First-principles data

Task: estimate the SCAN result for cubic Y<sub>6</sub>PbGeC<sub>2</sub> in Fm-3m (remark: doubtful: it includes the strain energy of another functional's geometry).
Answer: formation energy referenced to the Pm-3m phases of Y<sub>3</sub>GeC and Y<sub>3</sub>PbC 5.025 meV per atom